Crystal & Symmetry & Case & Theory & Remark & Result \\
\hline
ZrN (zirconium nitride) & Fm-3m, no. 225 & free-standing (100) nanofilm (thickness 0.69 nm), at 300 K, for charge transport in the [011] direction in a slab of 3 atomic planes & PBEsol + non-self-consistent spin-orbit coupling on rescaled r2SCAN geometries & not checked against measurements & ballistic-limit G/W (chemical potential shift Δμ = -0.2 eV) 7.79 G₀/nm; ballistic-limit G/W (chemical potential shift Δμ = -0.1 eV) 8.25 G₀/nm; ballistic-limit G/W (chemical potential shift Δμ = +0.1 eV) 8.66 G₀/nm; ballistic-limit G/W (chemical potential shift Δμ = +0.2 eV) 8.86 G₀/nm \\
P at a Si site of the [001] Σ5 (310) symmetric tilt grain boundary in C1 (CaF2-type) NiSi$_2$ & - & energetically preferred site, 0.92 nm² of boundary area per solute atom & r²SCAN & - & nearest Ni neighbor distance of the P solute 2.19 Å; nearest Si neighbor distance of the P solute 2.33 Å; Bader partial charge of the P impurity atom -1.23 e; V$_{Voronoi}$ of the P solute 15.8 Å3 \\
freestanding HfO$_2$ membrane with (110) faces and 4 cation layers, derived from the tetragonal P42/nmc polymorph & - & orientation given for a 3.6 × 3.6 × 5.2 Å bulk cell, each surface carrying 2 adsorbed H$_2$O per 26 Å² & HSE06 on r2SCAN+rVV10 geometries & not checked against measurements & energy with respect to the bulk monoclinic (P21/c) phase and isolated H$_2$O at 0 K 97.7 meV per cation; parent bulk phase energy with the monoclinic (P21/c) bulk set to zero 154.7 meV per cation \\
non-crystalline In-Ga oxide of metal composition In:Ga = 1:1 & - & O atom (bonded to 2 In and 2 Ga at 2.01 to 2.18 Å), quenched structure 1, no defects & HSE06 on r2SCAN geometries & such values missed their lab check; a learned potential made the glass; the sign means little, as η is near 1 & ¹⁷O QCC (C_Q) -2.76 MHz \\
the reaction MoCl5(g) + 5 SiH(CH3)3(g) → Mo(s) + 5 SiCl(CH3)3(g) + 5/2 H2(g) & - & - & ωB97M(2) with measured sublimation enthalpies & the same calculation in ωB97M-V missed its lab check & reaction enthalpy at 298 K -5.85 eV \\
gas-phase dissociative ionization e⁻ + SiH2(NHtBu)2 → SiH(NHtBu)2 + H⁺ + 2 e⁻ & - & - & r2SCAN-D4//ωB97X-D3(BJ) & not checked against measurements & thermochemical threshold at 0 K 17.36 eV \\
a-InGaZnO$_4$ (low density, 5.24 g/cc) & - & O atom (bonded to 1 In, 1 Ga and 1 Zn; 2.85 Å from the defect) at an O vacancy holding one H (charge -1; as H on metal; the missing O was bonded to 2 In and 2 Zn; nearest metals Zn at 2.1 Å, In at 2.2 Å, In at 2.3 Å, Zn at 2.3 Å and Ga at 3.4 Å) & LAK on r2SCAN geometries & such values missed their lab check; a learned potential made the glass; it may ionize in a larger cell; metals trap two of the electrons, and in HSE06 such forms are almost never as stable as charge +1 & ¹⁷O QCC (C_Q) 5.14 MHz \\
Rb–Rb pair (neutral atoms, isolated) & - & lowest-energy electronic solution found, interaction potential in units of the bare nucleus–nucleus Coulomb energy & scalar-relativistic r2SCAN & not checked against measurements & ratio of the interatomic potential to the unscreened nuclear Coulomb repulsion at 2.2 Å 0.000480; ratio of the interatomic potential to the unscreened nuclear Coulomb repulsion at 2.4 Å 0.000290; ratio of the interatomic potential to the unscreened nuclear Coulomb repulsion at 2.6 Å 0.000178; ratio of the interatomic potential to the unscreened nuclear Coulomb repulsion at 2.8 Å 0.000108; ratio of the interatomic potential to the unscreened nuclear Coulomb repulsion at 3 Å 5.97e-05; ratio of the interatomic potential to the unscreened nuclear Coulomb repulsion at 3.25 Å 1.62e-05 \\
mono-Cl-terminated Si(100)-(2×1) (one Cl bonded to each dimer atom) & - & etch step (*Si)SiCl3 → *SiCl + SiCl2(g) (SiCl2 leaving; once the site has reacted with 2 HCl), 1.18 nm² slab cell & rev-vdW-DF2//r2SCAN+rVV10 & not checked against measurements; includes the strain of a crowded layer & reaction energy with the products still adsorbed 0.70 eV \\
tetragonal (P42/nmc) ZrO2 with Ga on 6.25% of the cation sites and compensating vacancies on 1.56% of the O sites & - & clamped to the polar phase's (111) plane at -1% biaxial strain, in its own lowest orientation, one quasi-random Zr30Ga2O63 cell & r2SCAN+rVV10 & - & average AIM (Bader) charge of Ga 1.99 e; average AIM (Bader) charge of Zr 2.69 e; average AIM (Bader) charge of O -1.34 e \\
magnesium- and tungsten-codoped wurtzite AlN, with 37.5% and 12.5% of cation sites occupied, respectively & - & zero external stress, random alloy modelled by one Al$_{24}$Mg$_{18}$W$_6$N$_{48}$ SQS & r2SCAN+rVV10 & - & theoretical density 4.281 g cm⁻³ \\
NiAl (nickel monoaluminide) & Pm-3m, no. 221 & (1 0 0) slab, outer planes as cut: Ni/Al/Ni/Al at depths of 0.0/1.4/2.9/4.3 Å & r2SCAN+rVV10//rev-vdW-DF2 & not checked against measurements & E$_{surf}$ (at mid-range chemical potentials) 3.19 J/m^2 \\